Simulation summary

compound, space group, functional, valence-band separation E_v1 − E_v2 [eV]
La3(SeO3)4F, P63mc, r²SCAN, 0.00
ZnCaSi2N4, I-4, r²SCAN, 0.31
Sr3BO3As, P6_3/mmc, r²SCAN, 0.10
Zn2GeSe4, I-42m, r²SCAN, 0.01
Y2GeBr2, R-3m, r2SCAN+rVV10, 0.00
C14H15NO7, P2_1, r2SCAN+rVV10, 0.00
Y2Na2B2TeO10, P2_1/c, r²SCAN, 0.00
BiK5O5, C2, r²SCAN, 0.27
ZrAgNaSe3, P2_1/m, r²SCAN, 0.38
VLaON2, P1, r²SCAN, 0.21
C14H20O3, P-1, r2SCAN+rVV10, 0.00
RbTl3Se2O8, P-3m1, r²SCAN, 0.43